| Compound | System | Functional | Remark | W–O_LG distance (LG: leaving group) [angstrom] |
|---|---|---|---|---|
| 2nd TS of W-O scission in WO3 wet etching (etchant HF, water solvent, cluster model WO2(OH)-OWO2OH) | 1 further explicit water, etchant at 1 mol/L, a path on which the metal first binds the new group; at this point: W-O breaks | B3LYP-D4/C-PCM | the vibrations don't confirm a saddle | 3.129 |